Calculated properties

Crystal  System  Method  Remark  ²⁷Al Fermi contact coupling A_iso [MHz]  b(²⁷Al) = (A∥ − A_iso)/2 [MHz]
wurtzite AlN  (Si_Al–Zr_Al) defect complex, charge 0, spin 1, about C1 symmetry, nucleus: Al with 4 N at 1.84 to 1.90 Å, 3.22 Å from the atom with the most spin  r2SCAN on HSE06 geometries  the isotropic part lacks core polarization  13.4  0.81